## TiAl in P4/mmm, B trapped at a vacancy of Ti, B next to 4 Ti and 8 Al
r²SCAN results
remark: not checked against measurements; run without spin, though r2SCAN would give the crystal moments
Eb of interstitial B to the vacancy (no ZPE, Eb > 0 for attraction): 0.23 eV

## ruthenium monosilicide in Pm-3m, one B atom captured by the Ru monovacancy, B coordinated by 2 Si and 4 Ru, host Si displaced from the lattice sites
r2SCAN+rVV10 on rescaled r2SCAN geometries results
remark: not checked against measurements
Eb of interstitial B to the vacancy (no ZPE, Eb > 0 for attraction): 0.72 eV
trapping energy of interstitial boron at the vacancy (positive if trapping is favourable, including r2SCAN zero-point energy): 0.73 eV

## Ti2AlC in P63/mmc, one B atom captured by the Al monovacancy, 4 Al and 4 Ti around the boron atom
r2SCAN+rVV10 on rescaled r2SCAN geometries results
remark: not checked against measurements
Eb of interstitial B to the vacancy (no ZPE, Eb > 0 for attraction): 0.96 eV
trapping energy of interstitial boron at the vacancy (positive if trapping is favourable, including r2SCAN zero-point energy): 0.99 eV

## OsAl in Pm-3m, one B atom captured by the Al monovacancy, 8 Os and 6 Al around the boron atom
r2SCAN+rVV10 on rescaled r2SCAN geometries results
remark: not checked against measurements; the lone vacancy reconstructs, with one Os atom moved from its own site to a site of Al
Eb of interstitial B to the vacancy (no ZPE, Eb > 0 for attraction): 2.17 eV
trapping energy of interstitial boron at the vacancy (positive if trapping is favourable, including r2SCAN zero-point energy): 2.27 eV

## rhodium aluminide in Pm-3m, one B atom captured by the Rh monovacancy, 8 Al and 6 Rh around the boron atom
PBEsol on rescaled r2SCAN geometries results
remark: not checked against measurements
Eb of interstitial B to the vacancy (no ZPE, Eb > 0 for attraction): 1.48 eV
trapping energy of interstitial boron at the vacancy (positive if trapping is favourable, including r2SCAN zero-point energy): 1.56 eV

## tantalum(IV) carbide in Fm-3m, one B atom captured by the Ta monovacancy, B at a site neighboring 3 C
r2SCAN+rVV10 on rescaled r2SCAN geometries results
remark: not checked against measurements
Eb of interstitial B to the vacancy (no ZPE, Eb > 0 for attraction): 3.29 eV
trapping energy of interstitial boron at the vacancy (positive if trapping is favourable, including r2SCAN zero-point energy): 3.31 eV

## cobalt metal in Fm-3m, B bound to a monovacancy, ferromagnetic phase, 12 Co in the first coordination shell of B
RPBE results
remark: not checked against measurements
Eb of interstitial B to the vacancy (no ZPE, Eb > 0 for attraction): 0.97 eV
vacancy trapping energy of interstitial boron with zero-point correction (positive when trapping is favorable): 1.07 eV

## scandium trialuminide in Pm-3m, one B atom captured by the Al monovacancy, 4 Al and 4 Sc around the boron atom
RPBE on rescaled r2SCAN geometries results
remark: not checked against measurements
Eb of interstitial B to the vacancy (no ZPE, Eb > 0 for attraction): 0.58 eV
trapping energy of interstitial boron at the vacancy (positive if trapping is favourable, including r2SCAN zero-point energy): 0.65 eV